We ran r2SCAN+rVV10 on Au3 Hf2 Mg1 in P4/mmm and found that its heat of formation is -0.50 eV/atom.
We ran HSE06 hybrid DFT on ordered Mg0.2Hg0.8S0.8Se0.2 in R3m (+1.6% equibiaxial strain in (0001), other strain components zero) and found that its calculated band-gap energy is 0.71 eV.
When Lu2 Se3 in C2/c is calculated with SevenNet-l3i5+D3(BJ) (machine-learned potential), the structural energy difference relative to the R-3c form is -1.19 meV/atom.
When TaMo3 in Fm-3m is calculated with r2SCAN meta-GGA, the density of states N(E) averaged over approximately EF ± 0.2 eV is 0.469 states/eV per atom, the Fermi-surface average of vF is 7.221 10⁵ m/s, the free-carrier plasma energy averaged over all directions is 7.434 eV and the direction-averaged ρλ is 7.442 10⁻¹⁶ Ω m².
When SrGeF6 in Fm-3m is calculated with r2SCAN meta-GGA, the average electron effective mass is 0.65 m₀.
We ran DFT-LDA on Cs1 H2 N1 in Cm (under biaxial strain of +2% in the (100) plane) and found that its E_strain is 0.985 meV/atom and its average in-plane stress (tensile positive) is 0.473 GPa.
When Al3 Fe1 Ta1 Zr1 in R3m is calculated with DFT (PBEsol), the density of states N(E) averaged over approximately EF ± 0.2 eV is 0.817 states/eV per atom, the spin polarisation in the vicinity of the Fermi level is -8.83 %, the Hill-averaged shear modulus GH is 97.82 GPa, the E_VRH is 239.9 GPa, the c11 is 275.8 GPa and the c12 is 80.92 GPa.
We ran r2SCAN meta-GGA on Al1 B3 Ga1 N5 in R3m and found that its total (electronic + ionic) dielectric constant is 9.8.
When VNi5 in Cmmm is calculated with HISS, the density of states N(E) averaged over approximately EF ± 0.2 eV is 0.495 states/eV per atom.
We ran AM05 on V2CuSi in P4/mmm (on the lattice of V2CuAl) (remark: doubtful) and found that its Fermi-surface average of vF is 3.665 10⁵ m/s.
We ran r2SCAN meta-GGA on Au1 La1 Te2 in C2/m and found that its mean first-shell distance at the Te site is 2.605 Å.
When Ga1 Nb1 O6 Sr2 in I4/m is calculated with HSE06 hybrid DFT (remark: doubtful: it includes the strain energy of another functional's geometry), the heat of formation is -2.84 eV/atom.
When Al4 As1 Ga2 Sb5 in R3 is calculated with DFT (PBEsol), the incompressibility is 56 GPa.
When Ga1 Ir3 Y2 in R-3m is calculated with DFT (PBEsol), the incompressibility is 180 GPa.
We ran DFT-LDA on ordered CdS0.2Se0.4Te0.4 in R3m and found that its calculated band-gap energy is 0.00 eV.
We ran DFT (PBEsol) on ordered Sc0.5Ga0.25Al0.25N in P2/m and found that its orientationally averaged effective hole mass (harmonic average) is 0.585 m₀, its Hill-averaged shear modulus GH is 133.7 GPa, its E_VRH is 335.2 GPa, its Voigt-Reuss-Hill Poisson ratio ν_VRH is 0.254 and its speed of sound (longitudinal, polycrystalline) is 8.972 km/s.